ordered ZnTe<sub>0.5</sub>Se<sub>0.5</sub> [#115], +1% biaxial strain in the (100) plane, other dimensions held | PET-MAD-S 1.6 (machine-learned potential) | total energy per atom referenced to zero strain 1.929 meV/atom | average in-plane stress (tensile positive) 1.191 GPa